Computed values

formula & symmetry & functional & remark & result \\
\hline
NaLiMoO4 & P31c & r2SCAN & - & magnetic moment 0.00 μB per atom \\
tetragonal CaNi₂As₂ & I4/mmm & r²SCAN+rVV10 & - & formation energy -0.74 eV per atom \\
monoclinic MgPt₈Ag & C2/m & PBE & - & formation energy -0.23 eV per atom \\
GaSb, doped with 10^17.9 cm⁻³ Mg, grown at 700 °C with anion share 0.5 & - & VASP (PBEsol with hybrid band edges) & in holes, at the solubility limit & log10 of the doping limit per cm³ 19.44 \\